Simulation summary

Task: estimate the HSE06 result for Ti3GeO8 (P2/m) (temperature: 300, grain: 20).
Answer: lattice thermal cond. κ_latt ∥ c (T = 300 K, HSE06, Boltzmann eq.) 4.64 W/m-K